Crystal & Space group & Method & Result \\
\hline
Y8GaAl2 & C2/m, monoclinic & DFT-r2SCAN & states at the Fermi level per eV per atom of its element (Y 4d) 0.92; states at the Fermi level per eV per atom of its element (Ga 4s) 0.018; states at the Fermi level per eV per atom of its element (Ga 4p) 0.38; states at the Fermi level per eV per atom of its element (Al 3p) 0.24 \\
CsDyMnS3 & Cmcm, orthorhombic & r2SCAN+rVV10 & hole mass (along a) 4.2 m_e; hole mass (along b) 5.3 m_e; hole mass (along c) 5.6 m_e \\